Computed values

| Crystal | Space group | Functional | Elastic-constant Debye temperature T_D [K] |
|---|---|---|---|
| Al4AuAg3S2Te6 | P1 | PET-OMAD-S+D3(BJ) (machine-learned potential) | 196.8 |
| PtNb2Ta3 | Cmmm | MACE-MPA-0 (machine-learned potential) | 283.0 |
| La3MnFeSb3O14 | R-3m | SevenNet-0 (machine-learned potential) | 459.5 |
| Pd5AuCu4 | Amm2 | r2SCAN | 274.0 |